the Pd-Pb compound PdPb₇ in I4/m was studied in r²SCAN, where its energy of formation equals -0.08 eV per atom.
CaTl₂P₂ (calcium thallium phosphide) in P6₃/mmc was studied in r²SCAN, where its volume equals 26.2 Å³ per atom.
Within GGA-PBE, the Yb-Pt-Ga compound YbPtGa₂ in Cmcm is found to have a net moment of 0.00 μB per atom.
Ti5Te4 in I4/m was studied in GGA-PBE, where its density equals 6.38 g/cm³, its energy above competing phases equals -74 meV/atom, its cohesive energy equals 4.70 eV/atom and its states at Fermi level equals 0.75 per eV per atom.
Within PBEsol+DMFT at 600 K, paramagnetic, Y2Mn3O6 in C2/m (double counting: following, kelvin: 600) is found to have a gap of the paramagnet by DMFT of 3.7 eV, a paramagnet's largest lasting local moment along one axis by DMFT of 4.8 μB and a largest instantaneous local moment along one axis by DMFT of 4.86 μB.
Mo₃Se₄ (molybdenum selenide) in P6₃/m was studied in r²SCAN, where its density equals 6.87 g/cm³, its energy above competing phases equals 174 meV/atom, its cohesive energy equals 4.33 eV/atom and its states at Fermi level equals 0.38 per eV per atom. As measured, Mo3Se4 (R-3) has a density of 6.8 g/cm³ (X-ray density from lattice parameters).
Within r2SCAN+rVV10, MnHf₂Te₂ (manganese hafnium telluride) in I4/mmm is found to have a net moment of 0.00 μB per atom.
Within r2SCAN+rVV10, BaNbO2N in Pmc21 is found to have an energy of formation of -2.62 eV per atom.
ScVN₂ (scandium vanadium nitride) in P6₃/mmc was studied in HSE, where its calculated band gap equals 0.55 eV.
Within GGA-PBE, CrGeP2 in I-42d is found to have an energy of formation of 0.01 eV per atom.
Ce2Ni12P7 in P-6 was studied in r²SCAN, where its volume equals 12.5 Å³ per atom.
Within GGA-PBE, Gd2RhPd3Sn2 in R3m is found to have a density of 10.25 g/cm³, an energy above competing phases of 36 meV/atom, a cohesive energy of 4.61 eV/atom and a states at Fermi level of 0.51 per eV per atom.
Within HSE, Cu2ZnB2S5 in C2 is found to have a calculated least direct gap of 3.34 eV, a density of 4.08 g/cm³ and an energy above competing phases of 42 meV/atom.
Within r2SCAN+U, Cs2MnF5 in P4/mmm is found to have a largest atomic moment of 3.29 μB, a magnetisation of 0.00 T and a lead of parallel spins over the best other order of -38 meV per magnetic atom.
Within GGA-PBE, As in I4/mmm is found to have an energy of formation of 0.19 eV per atom. Experimentally, As (yellow) has a formation enthalpy of 14.6 kJ/mol (relative to gray arsenic).
AsKMn₄S₃ in P4/mmm was studied in r²SCAN, where its energy of formation equals -0.97 eV per atom.
Within GGA-PBE, PrAlSi (praseodymium aluminum silicide) in I4₁md is found to have a shear modulus of 60 GPa and a Young's modulus of 144 GPa.
Ba4InNbO8 in Cmmm was studied in r²SCAN, where its volume equals 16.6 Å³ per atom.
Within r2SCAN+rVV10, CaCo₂O₄ (calcium cobalt oxide) in Pm is found to have a volume of 10.6 Å³ per atom.
Within r2SCAN+rVV10, HfSeTe in P3m1 is found to have a volume of 28.1 Å³ per atom.
Within r²SCAN, Mg₄CoO₅ (magnesium cobalt oxide) in I4/m is found to have a density of 4.22 g/cm³, an energy above competing phases of 26 meV/atom and a cohesive energy of 5.17 eV/atom.
Within r²SCAN, CdI2-type I₂V in P3̄m1 is found to have an energy of formation of -0.87 eV per atom. Measurements on it find a formation enthalpy of -263.59 kJ/mol (hexagonal, 298 K).
Pa in Fm3̄m was studied in r²SCAN, where its net moment equals 0.00 μB per atom.
NaTe₃ (sodium telluride) in P3̄c1 was studied in HSE, where its calculated band gap equals 0.95 eV.